DFT results

vdW-DF-cx run on CHf3N3Zr (Pm-3m), +1.6% (110) biaxial strain, out-of-plane dimension fixed finished: computed energy gap = 0.0 eV
LDA run on Br2GaI (C2/m), P = 2 GPa finished: computed smallest valence-to-conduction band gap at the same k-point = 2.325 eV
PBEsol run on IrRbS2 (P-3m1), lattice fixed to that of KIrS2 finished: computed smallest valence-to-conduction band gap at the same k-point = 1.442 eV
r²SCAN run on ZrTa2Ga4 (I4/mmm) finished: ab-plane electron-phonon resistivity at room temperature = 38.08 micro-ohm cm, phonon resistivity ρph parallel to c at room temperature = 42.12 micro-ohm cm, e-ph coupling constant = 0.211, electron mean free path (EMFP) at room temperature = 10.52 nm